DFT results

Task: estimate the r2SCAN result for Pd5Zn in P-62m, no. 189.
Answer: near-Fermi-level density of states (DOS, window half-width ≈ 0.4 eV) 1.218 states/eV per atom

Task: estimate the PBEsol result for Ag6Sn5 in C2/m, no. 12.
Answer: near-Fermi-level density of states (DOS, window half-width ≈ 0.4 eV) 0.352 states/eV per atom

Task: estimate the PBEsol result for a neutral Al-on-Ga antisite in BaZnGa2Al in I-4m2 (25-atom cell).
Answer: near-Fermi-level density of states (DOS, window half-width ≈ 0.4 eV) 0.340 states/eV per atom

Q: What does mBEEF give for Mg4Ce2PtCu in Pm, no. 6 (remark: doubtful: the average over energy may be far from the value at the Fermi level itself, and can even change the other way)?
A: The near-Fermi-level density of states (DOS, window half-width ≈ 0.4 eV) is 1.038 states/eV per atom and the spin polarisation in the vicinity of the Fermi level is 50.33 %.

Q: What does HSE12s give for a neutral Pd monovacancy (VPd) (site 5 of 5) in MnPd14Ga in P4/mmm, no. 123 (32 atoms/cell)?
A: The near-Fermi-level density of states (DOS, window half-width ≈ 0.4 eV) is 0.437 states/eV per atom, the spin polarisation in the vicinity of the Fermi level is -45.08 % and the maximum atom-resolved spin moment is 4.567 Bohr magnetons.

Task: estimate the PBEsol result for a Sc-on-Ca substitution (ScCa) in CaAl4 in I4/mmm, no. 139 (substituted fraction x = 1/9).
Answer: near-Fermi-level density of states (DOS, window half-width ≈ 0.4 eV) 0.421 states/eV per atom

Task: estimate the r²SCAN+rVV10 result for La2Ru2Al in Immm, no. 71.
Answer: near-Fermi-level density of states (DOS, window half-width ≈ 0.4 eV) 0.636 states/eV per atom

Task: estimate the MS-PBEl result for an O-on-P substitution (OP) in CaCu4P2 in R-3m, no. 166 (substituted fraction x = 1/8).
Answer: near-Fermi-level density of states (DOS, window half-width ≈ 0.4 eV) 0.203 states/eV per atom

Q: What does HSE06 give for a Fe-on-Cu substitution (FeCu) in Sc2Rh5CuB2 in P4/mbm, no. 127 (substituted fraction x = 1/4)?
A: The near-Fermi-level density of states (DOS, window half-width ≈ 0.4 eV) is 0.308 states/eV per atom, the spin polarisation in the vicinity of the Fermi level is 3.89 %, the net spin magnetisation per cell is 5.799 Bohr magnetons and the maximum atom-resolved spin moment is 3.703 Bohr magnetons.

Task: estimate the PBEsol result for IrCu2Al4 in Cmmm, no. 65.
Answer: near-Fermi-level density of states (DOS, window half-width ≈ 0.4 eV) 0.227 states/eV per atom, modulus of rigidity (Hill average) 88.59 GPa, E_Hill 221.4 GPa and VRH Poisson's ratio 0.249

Q: What does HSE06 give for a Hf-on-Ti substitution (HfTi) in TiNiAl5 in R3m, no. 160 (substituted fraction x = 1/4)?
A: The near-Fermi-level density of states (DOS, window half-width ≈ 0.4 eV) is 0.385 states/eV per atom.

Q: What does TM give for a Pb-on-Ge substitution (PbGe) in Sc4GeS2 in P21/m, no. 11 (substituted fraction x = 1/4)?
A: The near-Fermi-level density of states (DOS, window half-width ≈ 0.4 eV) is 0.643 states/eV per atom.

Task: estimate the r²SCAN+SOC result for an Au-on-Cu substitution (AuCu) (site 1 of 2) in Ag3Cu4 in R3, no. 146 (substituted fraction x = 1/16).
Answer: near-Fermi-level density of states (DOS, window half-width ≈ 0.4 eV) 0.276 states/eV per atom

Task: estimate the r²SCAN+D3(BJ) result for a neutral Ba monovacancy (VBa) (site 1 of 2) in Ba3TaSn2O9 in P4/mmm, no. 123 (30 atoms/cell).
Answer: near-Fermi-level density of states (DOS, window half-width ≈ 0.4 eV) 0.000 states/eV per atom

Task: estimate the GAM result for a Si-on-P substitution (SiP) in HgSbP in P3m1, no. 156 (substituted fraction x = 1/24).
Answer: near-Fermi-level density of states (DOS, window half-width ≈ 0.4 eV) 0.294 states/eV per atom

Q: What does HISS give for TaW3Mo4Ru4Pt4 in Immm, no. 71?
A: The near-Fermi-level density of states (DOS, window half-width ≈ 0.4 eV) is 0.421 states/eV per atom and the mixing energy relative to WMoRuPt and TaMoRuPt in the Pmmm structure is -4.170 meV/atom.

Task: estimate the BEEF-vdW result for a N-on-C substitution (NC) in TiTa2C2 in C2/c, no. 15 (substituted fraction x = 1/12).
Answer: near-Fermi-level density of states (DOS, window half-width ≈ 0.4 eV) 0.501 states/eV per atom

Q: What does r2SCAN give for an Au-on-Cu substitution (AuCu) in TiCuAl in I4mm, no. 107 (substituted fraction x = 1/9)?
A: The near-Fermi-level density of states (DOS, window half-width ≈ 0.4 eV) is 0.644 states/eV per atom.

Task: estimate the r²SCAN+D3(BJ) result for a neutral Ag monovacancy (VAg) in Pd3AgZn in C2/m, no. 12 (30 atoms/cell).
Answer: near-Fermi-level density of states (DOS, window half-width ≈ 0.4 eV) 0.427 states/eV per atom

Q: What does r2SCAN give for a neutral Eu monovacancy (VEu) in EuHgSnS4 in Ama2, no. 40 (28 atoms/cell)?
A: The near-Fermi-level density of states (DOS, window half-width ≈ 0.4 eV) is 0.556 states/eV per atom, the spin polarisation in the vicinity of the Fermi level is 58.97 %, the net spin magnetisation per cell is 19.17 Bohr magnetons and the maximum atom-resolved spin moment is 6.618 Bohr magnetons.

Q: What does r²SCAN+D3(BJ)-ATM give for TiGa6 in P63/mmc?
A: The near-Fermi-level density of states (DOS, window half-width ≈ 0.4 eV) is 0.370 states/eV per atom.

Q: What does PBEsol give for a Pd-on-In substitution (PdIn) in CuAl2-type AgIn2 (substituted fraction x = 1/16)?
A: The near-Fermi-level density of states (DOS, window half-width ≈ 0.4 eV) is 0.381 states/eV per atom.

Task: estimate the r2SCAN result for a Li-on-Ga substitution (LiGa) (site 2 of 3) in Sr2Au3Ga4Sb in C222, no. 21 (substituted fraction x = 1/12).
Answer: near-Fermi-level density of states (DOS, window half-width ≈ 0.4 eV) 0.388 states/eV per atom

Task: estimate the HSE06 result for a neutral Mo-on-W antisite defect (MoW) in WMoC in P-3m1, no. 164 (24 atoms/cell).
Answer: near-Fermi-level density of states (DOS, window half-width ≈ 0.4 eV) 0.398 states/eV per atom